DFT results

* Cd5Pb2Se7 (R3m): AM05 (remark: doubtful: it includes the strain energy of another functional's geometry) formation energy -0.50 eV/atom
* LaHgPb (P63mc): OFR2 formation energy -0.54 eV/atom
* SbTiO3 (R3m): MS2 (remark: doubtful: it includes the strain energy of another functional's geometry) formation energy -2.11 eV/atom
* Ta3Au5 (P4/mmm): rSCAN (remark: doubtful: it includes the strain energy of another functional's geometry) formation energy 0.04 eV/atom
* Ba3CaHf2Se8 (P-3m1): PBEsol formation energy -1.55 eV/atom
* NbWMn2 (P4/mmm), ordered, space group P4/mmm, 67% unlike pairs: HSE06 (remark: doubtful: it includes the strain energy of another functional's geometry) formation energy 0.72 eV/atom
* C16H24I4CuN2 (C2): r²SCAN+D3(BJ) formation energy -0.20 eV/atom
* Nb2Ir5Mn (Amm2): BEEF-vdW (remark: doubtful: it includes the strain energy of another functional's geometry) formation energy -0.53 eV/atom